Calculated properties

L12-ordered Au3Cu, point defect Na_Cu, site fraction 1/8 by HSE06 -> substitutional energy -0.39 eV
LaTiNO2 in P1 by HLE17 -> theoretical max. energy gap near EF 1.323 eV, theoretical HOMO-LUMO gap 1.323 eV